Simulation summary

Compound & Symmetry & Case & Method & Remark & Result \\
\hline
Mo12Fe12C5 & F-43m & - & DFT (r2SCAN) & - & shear modulus 106 GPa; E-modulus 274 GPa \\
(331) FeBeSi2 surface & #225 & non-spin-polarized & DFT (r2SCAN) & perhaps lowered by a distortion & surface energy 0.06 J/m² \\